Computed values

With HISS, we obtain for the (010) surface of CsZnInP2 [C2/m] (4.2 Å film) a calculated electronic band gap of 2.32 eV. With DFT (r2SCAN), we obtain for Zn5SSe2Te2 [Cm] a calculated minimum direct band gap of 1.550 eV.